Interstitial C paired with Si substituting for Ru in hexagonal Ru in P6<sub>3</sub>/mmc, No. 194 (separated by 4.50 Å, 1 host atom adjacent to both, 6 Ru around C, 96-site supercell) was studied in PBEsol on rescaled r²SCAN geometries (remark: not checked against measurements; the interaction reaches far, so further shells and periodic images may matter), where its binding energy of the complex (positive if association is favoured) equals 0.120 eV.